DFT results

Compound & Case & Theory & Remark & Result \\
\hline
Ga vacancy near the interface of Al2O3 on GaN(0001) & 6.1 Å into the GaN from interface 1 (Ga-face (0001) GaN against Al2O3), site bonded to 4 N & HSE06 hybrid DFT & one site in one model; the defect moves or rebonds away from this site; not converged with the cell's size; this method missed its lab check & ε_vert(+4→+3) − E_VBM(GaN) 1.36 eV; lattice relaxation energy following the vertical +4 → +3 transition 1.09 eV; ε_vert(+3→+4) − E_VBM(GaN) -0.74 eV; lattice relaxation energy following the vertical +3 → +4 transition 1.01 eV; ΔQ (+4/+3) 2.0 amu^½ Å \\
O vacancy near the interface of SiO2 deposited on the polar faces of GaN & 5.9 Å deep in a-SiO2 on N-face GaN (000-1), interface 2, 2 Si neighbours & HSE06 hybrid DFT & one site in one model; a metastable level; includes a wider rearrangement of the stack; not converged with the cell's size; this method missed its lab check & ε_vert(+1→+2) − E_VBM(GaN) 0.83 eV; lattice relaxation energy following the vertical +1 → +2 transition 1.82 eV; ΔQ (+2/+1) 3.0 amu^½ Å \\
interface-adjacent H interstitial at the coherent Al0.25Ga0.75N/GaN(0001) heterointerface & 5.0 Å into the Al0.25Ga0.75N from interface 1, the Ga face, (0001), of GaN against Al0.25Ga0.75N, bonded to 1 Ga + 1 N at charge +1, bonded to 1 Al + 2 Ga at charge -1 & HSE06 hybrid DFT & one site in one model; a metastable level; this method missed its lab check & ε_vert(0→-1) − E_VBM(GaN) 3.12 eV; lattice relaxation energy following the vertical 0 → -1 transition 1.15 eV; ε_vert(-1→0) − E_VBM(GaN) 1.01 eV; lattice relaxation energy following the vertical -1 → 0 transition 0.96 eV; ΔQ (0/-1) 2.0 amu^½ Å \\
interstitial H near the Si3N4/GaN interfaces on both polar faces & 5.4 Å into the GaN from interface 2, the N face, (000-1), of GaN against Si3N4, bonded to 1 Ga + 1 N at charge +1, bonded to 3 Ga at charge -1 & HSE06 hybrid DFT & one site in one model; a metastable level; the H stays a proton, with its electrons on the stack's own atoms; this method missed its lab check; includes rebonding & ε_vert(-1→0) − E_VBM(GaN) 0.99 eV; lattice relaxation energy following the vertical -1 → 0 transition 1.04 eV; ΔQ (0/-1) 5.8 amu^½ Å \\
gallium vacancy near the heterointerface of pseudomorphic Al0.5Ga0.5N grown on GaN(0001) & 6.0 Å into the Al0.5Ga0.5N from interface 2, the N-face (000-1) of GaN against Al0.5Ga0.5N, site bonded to 4 N & HSE06 hybrid DFT & one site in one model; this method missed its lab check & ε_vert(0→-1) − E_VBM(GaN) 1.84 eV; lattice relaxation energy following the vertical 0 → -1 transition 0.66 eV; ε_vert(-1→0) − E_VBM(GaN) 0.60 eV; lattice relaxation energy following the vertical -1 → 0 transition 0.58 eV; ΔQ (0/-1) 1.8 amu^½ Å \\